Computed values

1. Zr8TaN9 (space group I4/mmm), (110) surface: r²SCAN surface energy 1.5 J/m2
2. (101̄3) trigonal Co₂NiZnGa₂ surface (space group P3̄m1, No. 164): r²SCAN surface energy 1.8 J/m2
3. (112) monoclinic Ca₂CuTaO₆ surface (space group P2₁/c, No. 14): r²SCAN surface energy 1.3 J/m2
4. (001) orthorhombic Ni₃Ga₂As surface (space group Pmn2₁, No. 31), without spin polarization: r²SCAN surface energy 1.5 J/m2